Simulation summary

Formula; Space group; Functional; Result
Ca3Zn5S7Se; P3m1; PBEsol; V/N 23.2 Å³/atom
Ta2CrIr; P4/mmm; HISS; calculated energy band gap 0.00 eV